DFT results

compound & space group & case & theory & remark & highest stable charge [e] \\
\hline
ZrHfO₄ & Cmmm & carbon-for-hafnium substitution & r2SCAN with HSE06 band edges & a further charge may be stable; the carriers may be the host's own; a charge may not be stable & 4 \\
corundum (Al₂O₃) & - & calcium-for-aluminum substitution & DD-RSH-CAM & a lower state may be missing; the carriers may be the host's own; a charge may not be stable; a further charge may be stable; this method missed its lab check & 1 \\